Simulation summary

Task: estimate the r2SCAN+DMFT at 600 K with a fixed double counting result for CoRhSi [Pnma, no. 62] (double counting: fixed, bands: r2scan, kelvin: 600).
Answer: magnetic-ion share of the DMFT DOS at the gap edge where that share is smaller (0 if gapless or if a wide band sets the gap) 0.00 %

Q: What does r²SCAN give for the (101) surface of Cs4Sb2I3Cl9 [P4mm]?
A: The surface energy is 0.08 J m-2.

Task: estimate the r2SCAN+U result for NaBaWMoO₆ [F4̄3m, no. 216].
Answer: bulk modulus B_0 169 GPa

Q: What does r2SCAN+rVV10 give for Pb₂SbF(101̄4) [R3̄m, no. 166]?
A: The surface energy is 0.33 J m-2.